[r2SCAN on HSE06 geometries] ordered Hf₀.₅Zr₀.₅O₂ (Pc), Ti replacing Hf, polar orthorhombic phase, Hf and Zr in alternate (001) planes, charge +2, spin 1, about C1 symmetry, nucleus: Zr with 7 O at 2.10 to 2.23 Å, 2.19 Å from the atom with the most spin (remark: hardly checked against measurements for such a metal; a lower, rearranged state exists; the isotropic part lacks core polarization; in a test radical the isotropic part was over 25% off the all-electron value): ⁹¹Zr dipolar hyperfine term T (A∥ = a_iso + 2T) = 0.27 MHz
[HSE06] monoclinic zirconium dioxide (P2₁/c), O interstitial, charge -1, spin 1/2, about C1 symmetry, nucleus: Zr with 8 O at 2.08 to 2.33 Å, 2.11 Å from the atom with the most spin (remark: this charge is never the stable one; the isotropic part lacks core polarization): ⁹¹Zr dipolar hyperfine term T (A∥ = a_iso + 2T) = 0.37 MHz